wurtz-stannite Ag2CdSiS4; DFT-HSE06; formation enthalpy: -0.58 eV atom⁻¹
Y2AgAl7 (P-4m2); DFT-PBEsol; formation enthalpy: -0.30 eV atom⁻¹
K2MgHfTe4 (I-42m); PET-OMAD-S (machine-learned potential); formation enthalpy: -0.88 eV atom⁻¹
InAgSn8 (C222); MACE-MPA-0 (machine-learned potential); formation enthalpy: 0.05 eV atom⁻¹
Sr2InO3F (P4/nmm); DFT-r2SCAN; formation enthalpy: -2.81 eV atom⁻¹
ordered Cd0.4Mg0.6S0.6Se0.4 (R3m); PET-MAD-S 1.6 (machine-learned potential); formation enthalpy: -1.28 eV atom⁻¹
RbKCsRhH6 (P3m1); r²SCAN+D3(BJ)-ATM+SOC; formation enthalpy: -0.37 eV atom⁻¹
V2PtSi2 (Immm); DFT-PBEsol; formation enthalpy: -0.53 eV atom⁻¹
MgMoIr2 (P4/mmm); DFT-r2SCAN; formation enthalpy: -0.39 eV atom⁻¹
Ca2ZnF6 (P-3m1); mBEEF; formation enthalpy: -3.50 eV atom⁻¹
Ra2LaBiO6 (C2/m); DFT (LDA); formation enthalpy: -2.71 eV atom⁻¹
BaPdPO6 (P312); DFT-PBEsol; formation enthalpy: -1.70 eV atom⁻¹
ordered GeS0.75Se0.25 (P4/mmm); DFT-PBEsol; formation enthalpy: -0.25 eV atom⁻¹
Ba3W2O9 (R-3m); DFT-HSE06; formation enthalpy: -2.70 eV atom⁻¹
ScCuAg2 (P4mm); DFT-PBEsol; formation enthalpy: -0.15 eV atom⁻¹
CuAuZnGeS4 (I-4); MS1 (remark: doubtful: it includes the strain energy of another functional's geometry); formation enthalpy: -0.29 eV atom⁻¹